First-principles data

According to r²SCAN+U, monoclinic Ba₂CuCr₂F₁₄ (C2/c, no. 15) has a number of 5p electrons per barium atom in filled states of 6.0, a mean energy of the filled barium 5p states measured from the valence band edge of -9.65 eV, a number of 3d electrons per copper atom in filled states of 9.1, a mean energy of the filled copper 3d states measured from the valence band edge of -2.33 eV, a number of 3d electrons per chromium atom in filled states of 3.7 and a mean energy of the filled chromium 3d states measured from the valence band edge of -3.31 eV.

At the r2SCAN level, monoclinic MgAl₂TeO₆ (C2/c, no. 15) shows a number of 3p electrons per aluminum atom in filled states of 0.7, a mean energy of the filled aluminum 3p states measured from the valence band edge of -3.99 eV, a number of 5s electrons per tellurium atom in filled states of 1.5, a mean energy of the filled tellurium 5s states measured from the valence band edge of -8.37 eV, a number of 5p electrons per tellurium atom in filled states of 1.8 and a mean energy of the filled tellurium 5p states measured from the valence band edge of -5.03 eV.

According to r²SCAN+rVV10, orthorhombic TiSe₅ (Cmcm, no. 63) has a number of 3d electrons per titanium atom in filled states of 2.8, a mean energy of the filled titanium 3d states measured from the Fermi level of -3.00 eV, a number of 4p electrons per selenium atom in filled states of 4.2 and a mean energy of the filled selenium 4p states measured from the Fermi level of -3.87 eV.

At the r2SCAN level, orthorhombic Ba₅Sr₂Mg (Pmc2₁, no. 26) shows a number of 5p electrons per barium atom in filled states of 6.0 and a mean energy of the filled barium 5p states measured from the Fermi level of -14.65 eV.

According to r2SCAN, orthorhombic TaVB (Pnma, no. 62) has a number of 5d electrons per tantalum atom in filled states of 3.9, a mean energy of the filled tantalum 5d states measured from the Fermi level of -2.40 eV, a number of 3d electrons per vanadium atom in filled states of 3.9, a mean energy of the filled vanadium 3d states measured from the Fermi level of -1.63 eV, a number of 2p electrons per boron atom in filled states of 2.7 and a mean energy of the filled boron 2p states measured from the Fermi level of -2.91 eV.

At the r2SCAN level, hexagonal AuTi₄N₂S (P6̄m2, no. 187) shows a number of 5d electrons per gold atom in filled states of 9.6, a mean energy of the filled gold 5d states measured from the Fermi level of -4.72 eV, a number of 3d electrons per titanium atom in filled states of 2.7, a mean energy of the filled titanium 3d states measured from the Fermi level of -2.91 eV, a number of 2p electrons per nitrogen atom in filled states of 4.2 and a mean energy of the filled nitrogen 2p states measured from the Fermi level of -5.62 eV.

According to r2SCAN, cubic MnPdPtCu (F4̄3m, no. 216) has a number of 3d electrons per copper atom in filled states of 9.8 and a mean energy of the filled copper 3d states measured from the Fermi level of -2.30 eV.

At the r2SCAN level, Hf5Rh4Cu (P4/mmm) shows a number of 5d electrons per hafnium atom in filled states of 2.9, a mean energy of the filled hafnium 5d states measured from the Fermi level of -3.05 eV, a number of 4d electrons per rhodium atom in filled states of 8.3, a mean energy of the filled rhodium 4d states measured from the Fermi level of -3.43 eV, a number of 3d electrons per copper atom in filled states of 9.6 and a mean energy of the filled copper 3d states measured from the Fermi level of -3.48 eV.

At the r2SCAN level, triclinic ZnSnP₂O₇ (P1̄, no. 2) shows a number of 3p electrons per phosphorus atom in filled states of 1.1, a mean energy of the filled phosphorus 3p states measured from the valence band edge of -6.60 eV, a number of 2p electrons per oxygen atom in filled states of 5.1 and a mean energy of the filled oxygen 2p states measured from the valence band edge of -4.28 eV.

According to r2SCAN, orthorhombic LaPd₅P₂ (Immm, no. 71) has a number of 3p electrons per phosphorus atom in filled states of 3.6 and a mean energy of the filled phosphorus 3p states measured from the Fermi level of -4.70 eV.

At the r2SCAN level, monoclinic CaLaPdSn₂ (C2/m, no. 12) shows a number of 5s electrons per tin atom in filled states of 1.4, a mean energy of the filled tin 5s states measured from the Fermi level of -7.30 eV, a number of 5p electrons per tin atom in filled states of 3.1 and a mean energy of the filled tin 5p states measured from the Fermi level of -2.02 eV.

According to r2SCAN, tetragonal ScPt₅Ga (P4/mmm, no. 123) has a number of 3d electrons per scandium atom in filled states of 1.8, a mean energy of the filled scandium 3d states measured from the Fermi level of -2.85 eV, a number of 5d electrons per platinum atom in filled states of 9.0, a mean energy of the filled platinum 5d states measured from the Fermi level of -3.02 eV, a number of 4s electrons per gallium atom in filled states of 1.2 and a mean energy of the filled gallium 4s states measured from the Fermi level of -7.26 eV.